{"formula": "gas-phase reaction CH3CH2OH → C2H4 + H2O", "xc": "rev-vdW-DF2//PBE0-D3(BJ)", "remark": "the same calculation in ωB97M-V missed its lab check on main-group barriers", "single-step activation enthalpy at 298 K [kJ mol⁻¹]": 235.4}
{"formula": "the gas-phase reaction WCl6 + NH3 → WCl5(NH2) + HCl", "xc": "r2SCAN-D4//PBE0-D3(BJ)", "remark": "not checked against measurements; the barrier from the reactants' complex may be much higher", "one-step barrier height in enthalpy at 298 K with respect to the free reactants [kJ mol⁻¹]": 68.8}
{"formula": "protolytic cleavage of a ligand from MoF6 by HN(CH3)2 yielding Mo(N(CH3)2)F5 and HF in the gas phase", "xc": "ωB97M-V//ωB97X-D3(BJ)", "remark": "this method missed its lab check on activation energies", "298 K activation enthalpy for the singlet channel measured from the separated-reactant asymptote [kJ mol⁻¹]": 47.5}
{"formula": "gas-phase reaction SnH3(NCO) → SnH2 + HNCO", "xc": "r2SCAN-D4//PBE0-D3(BJ)", "remark": "not checked against measurements", "single-step enthalpy barrier at 298 K [kJ mol⁻¹]": 191.7}
{"formula": "gas-phase reaction SiH3N(C(CH3)(NCH3))(CH3) → HMe-amd + SiH2", "case": "HMe-amd: N,N'-dimethylacetamidine", "xc": "PBE0-D3(BJ)", "remark": "the same calculation in ωB97M-V missed its lab check on main-group barriers; the saddle lies below the separated products", "single-step activation enthalpy at 298 K [kJ mol⁻¹]": 126.3, "single-step activation entropy at 298 K and 1 bar [J/(mol K)]": -6}
{"formula": "gas-phase abstraction Ru(C6H6)(chd) + Cl → Ru(cyclo[CH2CHCHCHCHCH])(C6H6) + HCl", "case": "chd: 1,3-cyclohexadiene", "xc": "ωB97M-V//ωB97X-D3(BJ)", "remark": "this method missed its lab check on activation energies; the saddle lies below the separated products", "enthalpy of activation at 298 K (doublet pathway, from separated reactants) [kJ mol⁻¹]": -81.6}
{"formula": "the gas-phase abstraction SnCl2 + H → SnCl + HCl", "xc": "r2SCAN-D4//ωB97X-D3(BJ)", "remark": "the same calculation in ωB97M-V missed its lab check on activation energies; the saddle lies below the separated products", "enthalpy of activation at 298 K (doublet pathway, from separated reactants) [kJ mol⁻¹]": -32.4}
{"formula": "gas-phase reaction Si(OiPr)4 → SiH(OiPr)3 + Me2CO", "xc": "CCSD(T)//PBE0-D3(BJ)", "remark": "not checked against measurements", "single-step enthalpy barrier at 298 K [kJ mol⁻¹]": 302.4}